First-principles data

* Rh Σ5(310) with B and Zr: VASP (PBEsol) segregation energy -1.31 eV per solute, boundary expansion 1.24 Å
* B-doped Fe Σ5(210) grain boundary: spin-polarised PBE segregation energy -2.72 eV per solute, embrittling potency -1.13 eV per solute, segregation energy of the least bound solute -2.72 eV, boundary expansion 0.525 Å
* C-doped V Σ5(210) grain boundary: our DFT code (PBE) segregation energy -1.42 eV per solute, embrittling potency -0.987 eV per solute, segregation energy of the least bound solute -1.42 eV, boundary expansion 0.279 Å
* Hf-doped Ir Σ5(210) grain boundary: our DFT code (PBE) segregation energy -0.870 eV per solute, embrittling potency -0.413 eV per solute, segregation energy of the least bound solute -0.870 eV, boundary expansion 0.969 Å
* Σ5(310) grain boundary in vanadium with co-segregated carbon and nitrogen: our DFT code (PBE) segregation energy -1.14 eV per solute, embrittling potency -0.685 eV per solute, boundary expansion 0.292 Å